ZrWSiGe3 in No. 5 by r²SCAN -> average nearest-neighbor distance at the 14-coordinate Zr site 2.984 angstrom